When the reaction Mo(CH2CHCH2)Cp(CO)2* + O* → Mo(cyclo[CCHCHCHCH])(CH2CHCH2)(CO)2* + OH* on Mo(110) is calculated with harmonic transition-state theory on optB88-vdW//rev-vdW-DF2 (remark: the same calculation in rev-vdW-DF2 missed its lab check on barriers; an adsorbate's ring lies on the surface, and has nearly left its metal), the 300 °C reverse rate constant per site at unit coverages, log10(k/s⁻¹) is 1.1.